Calculated properties

Boltzmann equation in the hybrid HSE06 run on CuPS (space group Pnma), temperature: 300 finished: direction-averaged lattice thermal conductivity κ_lat at room temperature from the HSE06 phonon BTE = 8.40 W m-1 K-1, average phonon broadening relative to mode frequency at room temperature from the BTE with the HSE06 hybrid functional = 2.34 %, fractional contribution of the wave-like channel to κ_ph at room temperature (BTE, HSE06 force constants) = 1.96 %
Boltzmann equation in the hybrid HSE06 run on Ca₃SSe₂ (space group Cc), temperature: 300 finished: direction-averaged lattice thermal conductivity κ_lat at room temperature from the HSE06 phonon BTE = 3.90 W m-1 K-1, κ_L along the lowest-κ direction at room temperature (HSE06, BTE) = 3.58 W m-1 K-1, lattice thermal conductivity anisotropy ratio κ_max/κ_min at room temperature (BTE, HSE06) = 1.15, average phonon broadening relative to mode frequency at room temperature from the BTE with the HSE06 hybrid functional = 1.41 %
Boltzmann equation in the hybrid HSE06 run on Lu2S3 (space group R-3c), temperature: 300 finished: direction-averaged lattice thermal conductivity κ_lat at room temperature from the HSE06 phonon BTE = 6.33 W m-1 K-1, κ_L along the lowest-κ direction at room temperature (HSE06, BTE) = 5.84 W m-1 K-1, lattice thermal conductivity anisotropy ratio κ_max/κ_min at room temperature (BTE, HSE06) = 1.25, average phonon broadening relative to mode frequency at room temperature from the BTE with the HSE06 hybrid functional = 1.76 %, fractional contribution of the wave-like channel to κ_ph at room temperature (BTE, HSE06 force constants) = 2.02 %
Boltzmann equation in the hybrid HSE06 run on ordered Hg₀.₈Zn₀.₂S (space group R3m), temperature: 300 finished: direction-averaged lattice thermal conductivity κ_lat at room temperature from the HSE06 phonon BTE = 1.19 W m-1 K-1, κ_L along the lowest-κ direction at room temperature (HSE06, BTE) = 0.87 W m-1 K-1, lattice thermal conductivity anisotropy ratio κ_max/κ_min at room temperature (BTE, HSE06) = 1.54, average phonon broadening relative to mode frequency at room temperature from the BTE with the HSE06 hybrid functional = 6.57 %, fractional contribution of the wave-like channel to κ_ph at room temperature (BTE, HSE06 force constants) = 14.02 %
Boltzmann equation in the hybrid HSE06+D3 run on indium oxybromide (space group Pmmn), temperature: 300 finished: direction-averaged lattice thermal conductivity κ_lat at room temperature from the HSE06 phonon BTE = 5.12 W m-1 K-1, κ_L along the lowest-κ direction at room temperature (HSE06, BTE) = 0.81 W m-1 K-1, lattice thermal conductivity anisotropy ratio κ_max/κ_min at room temperature (BTE, HSE06) = 9.04, average phonon broadening relative to mode frequency at room temperature from the BTE with the HSE06 hybrid functional = 2.54 %, fractional contribution of the wave-like channel to κ_ph at room temperature (BTE, HSE06 force constants) = 1.60 %
Boltzmann equation in the hybrid HSE06 run on MnSO4 (space group Cmcm), temperature: 300 (remark: without scattering by spins) finished: direction-averaged lattice thermal conductivity κ_lat at room temperature from the HSE06 phonon BTE = 2.80 W m-1 K-1, κ_L along the lowest-κ direction at room temperature (HSE06, BTE) = 2.46 W m-1 K-1, lattice thermal conductivity anisotropy ratio κ_max/κ_min at room temperature (BTE, HSE06) = 1.40
Boltzmann equation in the hybrid HSE06+D3 run on tetradymite-type Bi₂SeTe₂, temperature: 300 (remark: relaxed again to a c axis 8% shorter than its try's) finished: direction-averaged lattice thermal conductivity κ_lat at room temperature from the HSE06 phonon BTE = 2.42 W m-1 K-1, κ_L along the lowest-κ direction at room temperature (HSE06, BTE) = 1.43 W m-1 K-1, lattice thermal conductivity anisotropy ratio κ_max/κ_min at room temperature (BTE, HSE06) = 2.04, average phonon broadening relative to mode frequency at room temperature from the BTE with the HSE06 hybrid functional = 1.72 %, fractional contribution of the wave-like channel to κ_ph at room temperature (BTE, HSE06 force constants) = 4.52 %; vs experiment: thermal conductivity = 1.56 W/(m K) (total, zero Seebeck coefficient)
Boltzmann equation in the hybrid HSE06 run on ordered InSb₀.₇₅As₀.₂₅ (space group I4̄2m), temperature: 300 finished: direction-averaged lattice thermal conductivity κ_lat at room temperature from the HSE06 phonon BTE = 12.87 W m-1 K-1, κ_L along the lowest-κ direction at room temperature (HSE06, BTE) = 12.16 W m-1 K-1, lattice thermal conductivity anisotropy ratio κ_max/κ_min at room temperature (BTE, HSE06) = 1.09, average phonon broadening relative to mode frequency at room temperature from the BTE with the HSE06 hybrid functional = 1.10 %, fractional contribution of the wave-like channel to κ_ph at room temperature (BTE, HSE06 force constants) = 1.00 %
Boltzmann equation in the hybrid HSE06 run on ZrSiO4 (space group I41/amd), temperature: 300 finished: direction-averaged lattice thermal conductivity κ_lat at room temperature from the HSE06 phonon BTE = 20.84 W m-1 K-1, κ_L along the lowest-κ direction at room temperature (HSE06, BTE) = 19.43 W m-1 K-1, lattice thermal conductivity anisotropy ratio κ_max/κ_min at room temperature (BTE, HSE06) = 1.22, average phonon broadening relative to mode frequency at room temperature from the BTE with the HSE06 hybrid functional = 0.90 %, fractional contribution of the wave-like channel to κ_ph at room temperature (BTE, HSE06 force constants) = 2.00 %; vs experiment: thermal conductivity = 0.05 W/(cm K) (zircon, ceramic)
Boltzmann equation in the hybrid HSE06 run on AsCuGeTe (space group R3m), temperature: 300 (remark: without scattering by electrons; metallic, and in good metals electrons carry most of the heat; the lattice part leaves out scattering by electrons, so may be too high) finished: direction-averaged lattice thermal conductivity κ_lat at room temperature from the HSE06 phonon BTE = 12.12 W m-1 K-1, κ_L along the lowest-κ direction at room temperature (HSE06, BTE) = 10.61 W m-1 K-1, lattice thermal conductivity anisotropy ratio κ_max/κ_min at room temperature (BTE, HSE06) = 1.21
Boltzmann equation in the hybrid HSE06+D3 run on TiGeTe4 (space group Cmc21), temperature: 300 finished: direction-averaged lattice thermal conductivity κ_lat at room temperature from the HSE06 phonon BTE = 4.12 W m-1 K-1, κ_L along the lowest-κ direction at room temperature (HSE06, BTE) = 1.65 W m-1 K-1, lattice thermal conductivity anisotropy ratio κ_max/κ_min at room temperature (BTE, HSE06) = 4.49, average phonon broadening relative to mode frequency at room temperature from the BTE with the HSE06 hybrid functional = 1.10 %, fractional contribution of the wave-like channel to κ_ph at room temperature (BTE, HSE06 force constants) = 1.00 %
Boltzmann equation in the hybrid HSE06 run on ordered Mg₀.₅Hg₀.₅SiP₂ (space group I4̄), temperature: 300 finished: direction-averaged lattice thermal conductivity κ_lat at room temperature from the HSE06 phonon BTE = 7.72 W m-1 K-1, κ_L along the lowest-κ direction at room temperature (HSE06, BTE) = 7.54 W m-1 K-1, lattice thermal conductivity anisotropy ratio κ_max/κ_min at room temperature (BTE, HSE06) = 1.04, average phonon broadening relative to mode frequency at room temperature from the BTE with the HSE06 hybrid functional = 1.10 %, fractional contribution of the wave-like channel to κ_ph at room temperature (BTE, HSE06 force constants) = 1.50 %